Computed values

RbNaUBr$_{6}$ (No. 163) by r2SCAN+U → occupied Br 4p band centre relative to the VBM -1.68 eV
K$_{3}$In$_{2}$I$_{5}$ (No. 12) by r2SCAN+rVV10 → occupied I 5p band centre relative to the VBM -2.05 eV
AgPaSe$_{3}$ (No. 12) by r2SCAN+rVV10 → occupied Se 4p band centre relative to the VBM -2.37 eV
rhombohedral In2CaBaCl6 (R3, No. 146) by r2SCAN+rVV10 → occupied Cl 3p band centre relative to the VBM -2.52 eV
monoclinic Cu2GeS3 (Cc) by DFT-r2SCAN → occupied S 3p band centre relative to the VBM -4.60 eV
K$_{2}$CaYbBi$_{2}$ (No. 115) by r2SCAN+rVV10 → occupied Bi 6s band centre relative to the VBM -10.72 eV, Bi 6p electron count per atom (filled states) 4.5, occupied Bi 6p band centre relative to the VBM -2.10 eV
KGe$_{5}$Br$_{11}$ (No. 12) by r2SCAN+rVV10 → occupied Br 4p band centre relative to the VBM -2.35 eV
Sb$_{3}$PoBr$_{7}$ (No. 8) by r2SCAN+rVV10 → occupied Br 4p band centre relative to the VBM -2.53 eV
AuGaSe$_{2}$ (No. 121) by r2SCAN+rVV10 → occupied Se 4p band centre relative to the VBM -2.78 eV
AgBi$_{2}$S$_{3}$Cl (No. 11) by DFT-r2SCAN → occupied S 3p band centre relative to the VBM -2.67 eV, Cl 3p electron count per atom (filled states) 5.5, occupied Cl 3p band centre relative to the VBM -3.03 eV
CuUI$_{6}$ (No. 5) by r2SCAN+U+rVV10 → occupied I 5p band centre relative to the VBM -1.87 eV
K$_{3}$Na$_{3}$PbI$_{8}$ (No. 166) by r2SCAN+rVV10 → occupied I 5p band centre relative to the VBM -1.16 eV
BiRhBr$_{6}$ (No. 5) by r2SCAN+rVV10 → occupied Br 4p band centre relative to the VBM -2.49 eV
In4Se3S (Pmn21) by r2SCAN+rVV10 → occupied S 3p band centre relative to the VBM -3.15 eV
KPbP (No. 186) by r2SCAN+rVV10 → occupied P 3p band centre relative to the VBM -2.04 eV
CsAcS$_{2}$ (No. 166) by r2SCAN+rVV10 → occupied S 3p band centre relative to the VBM -0.76 eV
KH$_{2}$SCl (No. 51) by r2SCAN+rVV10 → occupied Cl 3p band centre relative to the VBM -0.97 eV
CuGa$_{3}$P$_{2}$Se$_{2}$ (No. 115) by DFT-r2SCAN → occupied P 3p band centre relative to the VBM -3.98 eV, Se 4p electron count per atom (filled states) 4.6, occupied Se 4p band centre relative to the VBM -3.86 eV
K$_{3}$Pu$_{2}$TiS$_{6}$ (No. 12) by DFT-r2SCAN → occupied Ti 3d band centre relative to the VBM -2.35 eV, S 3p electron count per atom (filled states) 4.8, occupied S 3p band centre relative to the VBM -3.10 eV
TlHgSbS$_{3}$ (No. 11) by r2SCAN+rVV10 → occupied Sb 5s band centre relative to the VBM -8.24 eV, Sb 5p electron count per atom (filled states) 2.4, S 3p electron count per atom (filled states) 4.7, occupied S 3p band centre relative to the VBM -2.56 eV
Rb$_{3}$LiPa$_{2}$S$_{6}$ (No. 12) by r2SCAN+rVV10 → occupied S 3p band centre relative to the VBM -3.35 eV
Cs$_{4}$SnGeS$_{6}$ (No. 8) by r2SCAN+rVV10 → occupied Ge 4s band centre relative to the VBM -9.39 eV, Ge 4p electron count per atom (filled states) 2.2, S 3p electron count per atom (filled states) 4.9, occupied S 3p band centre relative to the VBM -1.27 eV
CrPaSe$_{4}$ (No. 15) by DFT-r2SCAN → occupied Se 4p band centre relative to the VBM -2.76 eV
CsCoHfS$_{3}$ (No. 11) by DFT-r2SCAN → occupied S 3p band centre relative to the VBM -3.77 eV